crystal & symmetry & system & method & remark & result \\
\hline
cesium lead iodide (CsPbI₃) & No. 63 & biaxial ε_∥ = +1.6%, (001) plane & PET-OMAD-S (machine-learned potential) & - & total energy per atom referenced to zero strain 1.207 meV/atom; average in-plane stress (tensile positive) 0.264 GPa \\
NaPbMnH6 & F-43m & - & MACE-MPA-0 (machine-learned potential) & without LO-TO splitting & ω_max(Γ) 1679 1/cm \\
CoAg2Cu & P4/mmm & - & BEEF-vdW & - & bulk modulus 102 GPa \\
C₄H₄Cl₂HgN₂O & No. 14 & at 4.5 GPa & rVV10 & - & theoretical VBM–CBM gap 2.41 eV \\
Au3AgIn3Sb2 & I-4m2 & - & optB88-vdW & doubtful: it includes the strain energy of another functional's geometry & E_form -0.08 eV per atom \\
C₁₄H₈N₂ & No. 4 & - & r2SCAN+rVV10 & doubtful: this method may have relaxed the cell to another structure than the given one & theoretical VBM–CBM gap 2.75 eV \\
ordered Sc₀.₆₂₅Ga₀.₃₇₅N & No. 35 & - & PET-OMat-S (machine-learned potential) & - & arithmetic mean of the Voigt and Reuss shear moduli 108.3 GPa; Hill Young's modulus E_H 274.0 GPa; total energy with respect to the P2/m-ordered phase -0.719 meV/atom; ν_H 0.264; polycrystalline P-wave velocity 8.082 km s⁻¹; polycrystalline shear wave velocity 4.574 km s⁻¹ \\
VCoNiSi₃ & No. 160 & under uniaxial strain of +0.75% in the [1-100] direction & LDA & doubtful: the gap is so narrow that the bands may be crossed or inverted & theoretical direct gap E_g,dir 0.854 eV \\